{"formula": "In3Co2", "sg": "P-3m1, No. 164", "xc": "r²SCAN", "volume [Å³ per atom]": 17.9}
{"formula": "V3Te2", "sg": "I4/mmm, No. 139", "xc": "HSE06+D3(BJ)", "density of states within about 0.4 eV of the Fermi level [states/eV per atom]": 0.514}
{"formula": "(11-20)-oriented InAuZr surface", "sg": "P63mc, No. 186", "case": "thickness t = 6.9 Å", "xc": "TM", "computed band gap [eV]": 0.00}
{"formula": "SnAgPd2", "sg": "P4/mmm, No. 123", "case": "Pt replacing Pd (Pt_Pd) (next to 8 Pd and 4 Sn), 1 of 16 replaced", "xc": "HSE", "density of states within about 0.4 eV of the Fermi level [states/eV per atom]": 0.401}
{"formula": "Al2PdFe2B2", "sg": "Cmmm, No. 65", "xc": "r2SCAN+rVV10", "density of states within about 0.2 eV of the Fermi level [states/eV per atom]": 0.312, "spin polarisation near the Fermi level [%]": 1.09, "largest spin moment on one atom [μB]": 1.629}
{"formula": "RhPCl2", "case": "sheet", "xc": "LDA", "remark": "doubtful", "electron affinity [eV]": 5.30}
{"formula": "InZnZr4", "sg": "C2/m, No. 12", "xc": "GGA-PBEsol", "remark": "without LO-TO splitting", "top optical phonon [cm⁻¹]": 206}
{"formula": "BaB2GeO6", "sg": "R-3, No. 148", "case": "Al replacing B (Al_B), x_Al = 7.14%", "xc": "r2SCAN+D3(BJ)", "computed widest gap near the Fermi level [eV]": 4.888, "computed gap between filled and empty levels [eV]": 4.888}
{"formula": "RhBiS2", "sg": "R-3m", "case": "Cl substituting for S, 1 in 14", "xc": "r²SCAN", "lattice constant a [Å]": 3.541, "lattice constant c [Å]": 24.36, "mean distance from the doped site to its 3 nearest neighbours [Å]": 2.493, "change in volume per atom [%]": 0.856}
{"formula": "ZnTa2O6", "sg": "Imm2", "case": "N substituting for O (site 2 of 3), 1 in 24", "xc": "r²SCAN", "computed widest gap near the Fermi level [eV]": 1.598, "computed gap between filled and empty levels [eV]": 0.939, "experiment": "undoped ZnTa2O6 (Pbcn): band gap = 4.36 eV"}
{"formula": "(001)-oriented Sn6Au2Mn surface", "sg": "Immm, No. 71", "case": "thickness t = 14.3 Å", "xc": "optB88-vdW", "net moment [μB per atom]": 0.25}
{"formula": "(100)-oriented Zn5MgO6 surface", "sg": "C2/m, No. 12", "case": "thickness t = 19.1 Å", "xc": "EV93", "computed band gap [eV]": 1.23}